Calculated properties

| Compound | Case | Functional | Remark | Ta 4f7/2 core-level binding energy (CLBE, Fermi-level reference, aligned to one measured peak) [eV] | Ta 4f7/2 core-level shift with respect to the substrate line [eV] |
|---|---|---|---|---|---|
| bare (110)-oriented tantalum surface | surface Ta atom (bonded to 10 Ta, and to F of the adsorbate; level with the adsorbate-free surface's top heavy atom; one of 5 alike) beside reacted ClF3 (split into Cl (on Ta) and 3 × F (on Ta)), coverage 0.81 per nm² | RPBE ΔSCF on r2SCAN+rVV10 geometries | its lab check passed, but had no case like this; other products may be lower | 22.11 | 0.55 |